Computed values

Calculations on N on O's site next to a vacancy of Y in cubic Y2O3 (space group Ia-3) (charge +1, C1 symmetry, local vibrational mode: the 2nd highest of 3 found about its light atoms, an asymmetric O-N-O stretch) with r2SCAN (remark: the defect has a further local mode, which wasn't calculated) yield a share of the mode's kinetic energy (on the defect's N) of 0.58, a share of the mode's kinetic energy (on an O 1.38 Å from the defect's N) of 0.20, a share of the mode's kinetic energy (on an O 1.36 Å from the defect's N) of 0.17 and an angle of the motion from a ⟨110⟩ direction (for the defect's N) of 2 degrees.
With rev-vdW-DF2, we obtain for AlFI* → AlI* + F* over the clean Al-terminated D023-ZrAl3(110) surface (remark: this method puts whole depositions too far uphill) a reaction energy (each species adsorbed separately) of 0.23 eV.
With rev-vdW-DF2 on r2SCAN+rVV10 geometries, we obtain for lone hafnium atom on a free-standing one-layer 1T-SnS2 membrane with one missing S atom in the top face (remark: not checked against measurements; may not be converged; the highest hop lies on one face, not in the crossing; a lower state that displaces an atom of the sheet isn't counted) a barrier to pass through the sheet from its deepest site of 2.79 eV.
With optB88-vdW//rev-vdW-DF2, we obtain for the reaction IrCp(CO)2* + O* → Ir(cyclo[CCHCHCHCH])(CO)2* + OH* on Ir(211) precovered with 7.7 O per nm² (lateral cell area: 1.82 nm²) (remark: the same calculation in rev-vdW-DF2 missed its lab check on clean surfaces' barriers; an adsorbed state may be short-lived) an activation barrier from the separately adsorbed reactants of 1.19 eV.
Calculations on H interstitial in amorphous In-Sn-O (In:Sn = 1:1) (charge -1, hydroxyl configuration, O coordinated to Sn at 2.12 Å and In at 2.20 Å, second-nearest O to H at 1.6 Å) with r2SCAN (remark: a learned potential made the glass; this method's wavenumbers just missed their lab check) yield a harmonic O-H stretch wavenumber of 2887 cm-1, a O-H bond length of 1.006 Å and a Bader charge of H of 0.60 e.
With HSE06, we obtain for an N dangling bond bonded to three Ga, close to the interface of SiO2 on polar GaN faces (0.9 Å into the GaN from interface 2, the N face, (000-1), of GaN against SiO2, total charge 0, reaction: N-H → bare N + H on a nearby anion) (remark: one path at one site in one model; the products have a lower arrangement; not checked against measurements) a reverse barrier of 0.13 eV and a reaction energy (final less initial state) of 0.98 eV.
With r2SCAN+rVV10, we obtain for Ge/Ag(100) (single adatom) (remark: this method missed its lab check on barriers) a hopping diffusion barrier in the easiest direction of 0.770 eV and a barrier for exchange with a surface atom of 0.571 eV.
With HSE06 on r2SCAN geometries, we obtain for a Zn atom (bonded to 4 O; 2.70 Å from the defect) at interstitial H (charge -1; as H on metal; nearest metals Ga at 1.6 Å, Ga at 2.7 Å, Zn at 2.7 Å, Zn at 3.0 Å and Zn at 3.3 Å) in In-Ga-Zn oxide (amorphous, 1:2:1 metal atomic ratio) (remark: such values missed their lab check; a learned potential made the glass; usually not the lowest form at this charge) a quadrupole coupling C_Q of ⁶⁷Zn of -11.5 MHz.